compound	space group	functional	result
CdInS2Cl	P2/m	DFT-LDA	volume 22.6 Å³ per atom
Ta2W3MoC6	Cm	DFT (PBE)	density of electronic states g(E) within roughly 0.4 eV on either side of the Fermi level 0.425 states/eV per atom